Computed values

| Crystal | Symmetry | Theory | Remark | Computed bandgap energy [eV] |
|---|---|---|---|---|
| Tc2YbO8 | P-3m1 | hybrid DFT (HSE06) | - | 0.7 |
| CsNaZn3O4 | Cm | DFT (r2SCAN) | - | 2.0 |
| YRbCs2Br6 | P21/c | hybrid DFT (HSE06) | - | 5.8 |
| ZnSnP4O12 | C2/c | hybrid DFT (HSE06) | - | 5.3 |
| AuAgBa4I2 | P2/m | hybrid DFT (HSE06) | - | 0.0 |
| Pr2CeNa3S6 | C2/m | hybrid DFT (HSE06) | 4f levels left out | 2.7 |
| CaAg7Al5 | Imm2 | DFT (r2SCAN) | - | 0.0 |
| ordered Rb1.5Na0.5CuP | Pm | r2SCAN+rVV10 | - | 1.1 |
| Ti4CSb2 | I4/mmm | DFT (r2SCAN) | - | 0.0 |
| Ga3AcBaO7 | Cmm2 | DFT (r2SCAN) | - | 3.8 |
| Sb2P3O12 | R-3 | DFT (r2SCAN) | - | 0.5 |
| CoLaCsO4 | P21/m | hybrid DFT (HSE06) | - | 3.1 |
| Sn2IrCoZr2Li2 | P-4m2 | DFT (r2SCAN) | - | 1.0 |
| PdLiPSe4 | I4/mcm | hybrid DFT (HSE06) | - | 1.5 |
| Zn5Ni2Sr5 | C2/m | DFT (r2SCAN) | - | 0.0 |
| PdPrKO3 | C2/m | hybrid DFT (HSE06) | 4f levels left out | 2.3 |
| PtSrAsO6 | P312 | DFT (r2SCAN) | - | 0.0 |
| USr2Cs3S6 | C2/m | hybrid DFT (HSE06) | - | 2.8 |
| TiInCuS3 | Cmcm | DFT (r2SCAN) | - | 0.0 |
| Ag2InF5 | Cmcm | hybrid DFT (HSE06) | - | 3.0 |
| PrAsSe | P4/nmm | hybrid DFT (HSE06) | 4f levels left out | 0.0 |
| TaSbO5 | C2/c | hybrid DFT (HSE06) | - | 4.4 |
| C2H2Cl4 | P212121 | r2SCAN+rVV10 | - | 5.2 |
| CdP4O11 | P-1 | hybrid DFT (HSE06) | - | 6.5 |